First-principles data

SevenNet-l3i5 (machine-learned potential) gives Cl substituting for F in CsHF in C2/m (1 in 8) an energy of substitution of 1.5 eV. PBEsol gives Sr2IrRh3 in R-3m an electronic DOS in a window of about ±0.4 eV centered on the Fermi energy of 1.162 states/eV per atom. PBEsol gives a Co-on-Mn substitution (CoMn) in Mn2Pd4SnSb in R-3m (1 in 8) an energy of substitution of 0.8 eV. PBEsol+DMFT gives La2ScPdO6 in C2/m a largest long-lived d-shell local moment in the paramagnetic state of 0.745 μB and a max. instantaneous d moment of 1.178 μB. HSE06 gives the (110) La2PdAs surface in Cmcm (8.1 Å film) a work function Φ of 2.3 eV. r2SCAN gives BaSr3Se3Te in Pmmm an E_f of -2.3 eV atom⁻¹. rMS-RPBEl predicts that a neutral Zn vacancy in UNi4Zn in F-43m (24-atom cell) has an electronic DOS in a window of about ±0.4 eV centered on the Fermi energy of 1.333 states/eV per atom. vdW-DF3-opt1 predicts that a neutral Si vacancy defect (VSi) in Cu2SiTe4 in I-42m (35-atom cell) has an electronic DOS in a window of about ±0.4 eV centered on the Fermi energy of 0.655 states/eV per atom.